{"formula": "amorphous In-Ga-Zn oxide (In:Ga:Zn = 2:3:1)", "case": "O atom (bonded to 1 In and 3 Ga; 2.86 Å from the defect) at an O vacancy holding two H (charge 0; as two H on metals; the missing O was bonded to 1 In, 2 Ga and 1 Zn; nearest metals Ga at 2.0 Å, Ga at 2.2 Å, In at 2.3 Å, Zn at 2.8 Å and Ga at 3.4 Å)", "xc": "LAK on r2SCAN geometries", "remark": "such values missed their lab check; a learned potential made the glass", "¹⁷O quadrupolar coupling constant C_Q [MHz]": -2.61}